DFT results

| Compound | Space group | Case | Method | Result |
|---|---|---|---|---|
| GeS | - | sheet, +1% biaxial strain in its plane | DFT (PBE) | avg. NN distance rNN 2.421 Å; geometric thickness (center to center of the outermost atoms) 2.559 Å; d_min(S–first shell) 2.421 Å; d_max from S to its first coordination shell 2.477 Å |
| Sn4Ge3Si3 | R3m | applied [11-20]–[0001] shear of +3.6% | DFT (PBEsol) | avg. NN distance rNN 2.522 Å; d_min(Si–first shell) 2.350 Å; d_max from Si to its first coordination shell 2.588 Å |
| PtPd3Ge2Si2 | Pm | +4.5% shear strain between [010] and [001] | DFT (r2SCAN) | avg. NN distance rNN 2.440 Å; d_min(Si–first shell) 2.406 Å; d_max from Si to its first coordination shell 2.994 Å |
| GaInAs2 | R3m | keeping the InGaP2 lattice | DFT (PBE) | avg. NN distance rNN 2.442 Å; average nearest-neighbor distance at the 4-coordinate As site 2.490 Å |
| In4P3As | Amm2 | applied [100]–[001] shear of +4.5% | DFT (PBE) | avg. NN distance rNN 2.581 Å; d_min(In–first shell) 2.572 Å; d_max from In to its first coordination shell 2.661 Å |
| AlB5N6 | Cm | -3.6% biaxial strain parallel to (100), zero out-of-plane strain | DFT-LDA | avg. NN distance rNN 1.531 Å; d_min(N–first shell) 1.464 Å; d_max from N to its first coordination shell 1.786 Å |
| BiAg2NaTe4 | I-42m | keeping the NaAg2SbTe4 lattice | DFT (PBEsol) | avg. NN distance rNN 2.769 Å; average nearest-neighbor distance at the 4-coordinate Bi site 2.868 Å |
| Hf2PbBaO6 | P4/mmm | -4.5% biaxial strain parallel to (001), zero out-of-plane strain | DFT (PBEsol) | avg. NN distance rNN 2.155 Å; d_min(Hf–first shell) 1.973 Å; d_max from Hf to its first coordination shell 2.085 Å |
| B4AlSbAs4 | Cm | applied [010]–[001] shear of +4.5% | DFT (PBE) | avg. NN distance rNN 2.137 Å; d_min(B–first shell) 2.083 Å; d_max from B to its first coordination shell 2.304 Å |
| Al8NiTiPt2Co4 | Imm2 | +3% biaxial strain parallel to (001), zero out-of-plane strain | DFT (PBE) | avg. NN distance rNN 2.539 Å; d_min(Ni–first shell) 2.454 Å; d_max from Ni to its first coordination shell 2.874 Å |
| ZnMgGe2O6 | R3 | keeping the MgZnSn2O6 lattice | DFT (PBEsol) | avg. NN distance rNN 1.973 Å; average nearest-neighbor distance at the 6-coordinate Ge site 1.983 Å |
| BiSbS3 | R3m | keeping the BiSbSe3 lattice | PBE+D3(BJ) | avg. NN distance rNN 2.775 Å; avg. 1NN shell distance (S site) 2.850 Å |
| WTiSi2 | Pmm2 | +2% biaxial strain in the (001) plane, other dimensions held | DFT (r2SCAN) | avg. NN distance rNN 2.633 Å; d_min(Ti–first shell) 2.659 Å; d_max from Ti to its first coordination shell 3.128 Å |
| Al2NAs | P3m1 | on the lattice of Al2NP | DFT (PBE) | avg. NN distance rNN 2.025 Å; average nearest-neighbor distance at the 4-coordinate As site 2.330 Å |
| Al5As4Sb | R3m | +1.6% strain along the [0001] axis, no transverse cell relaxation | DFT (PBEsol) | avg. NN distance rNN 2.498 Å; d_min(As–first shell) 2.482 Å; d_max from As to its first coordination shell 2.496 Å |
| LaLiSb2O7 | I-4m2 | -4.5% biaxial strain parallel to (001), zero out-of-plane strain | DFT-LDA | avg. NN distance rNN 1.998 Å; d_min(La–first shell) 2.545 Å; d_max from La to its first coordination shell 2.616 Å |